LAK ΔSCF on r2SCAN geometries run on amorphous InGaO_x (In/Ga = 3/1), metal with a share of the trapped electrons at an O vacancy holding one H (charge -1; with two electrons trapped on metals) (remark: not checked against measurements; a learned potential made the glass; without the cell's charged background, about 0.2 eV higher per unit of positive charge; most sites may ionize in a larger cell; some sites aren't minima in HSE06; some sites include a lasting rearrangement of the glass; most sites are probably less stable than at charge +1) finished: core-level In 3d binding-energy shift (relative to its element's mean in the defect-free film, mean over the 3 sites where it's bonded to 3 O) = -0.40 eV, core-level In 3d binding-energy shift (relative to its element's mean in the defect-free film, mean over the 14 sites where it's bonded to 4 O) = -0.57 eV, core-level In 3d binding-energy shift (relative to its element's mean in the defect-free film, mean over the 6 sites where it's bonded to 5 O) = -0.44 eV
HSE06 ΔSCF on r2SCAN geometries run on amorphous InGaO_x (In/Ga = 1/1), In atom (with a share of the trapped electrons; neighbours O at 2.09, 2.17, 2.18 and 2.25 Å; nearest metal In at 3.02 Å; 2.69 Å from the defect) at interstitial H (charge -1; as a hydroxyl; nearest metals Ga at 2.3 Å, In at 2.6 Å, In at 2.7 Å, Ga at 2.7 Å and Ga at 2.7 Å) (remark: not checked against measurements; a learned potential made the glass; metals trap two of the electrons, and in HSE06 such forms are almost never as stable as charge +1; includes a lasting rearrangement of the glass; without the cell's charged background, about 0.2 eV higher per unit of positive charge) finished: core-level In 3d binding-energy shift (relative to its element's mean in the defect-free film) = -0.70 eV